ThMn₄Cu₃O₁₂ (space group #204) by r²SCAN → magnon bandwidth 132 meV, spin wave stiffness 448 meV Å², exchange stiffness 9.9 pJ/m
Ga₃V₅ (space group #140) by r²SCAN → magnon bandwidth 477 meV, fastest magnon speed 170 km/s
PtFe₄Ti₅ (space group #123) by r²SCAN → magnon bandwidth 622 meV
GaFe₂Ti₃ (space group #123) by r²SCAN → magnon bandwidth 511 meV
Ti₄Zn₃LaO₁₂ (space group #204) by r²SCAN → magnon bandwidth 553 meV
VCuO₃ (space group #204) by r²SCAN → magnon bandwidth 475 meV
InCo₃Sc₄ (space group #123) by r²SCAN → magnon bandwidth 632 meV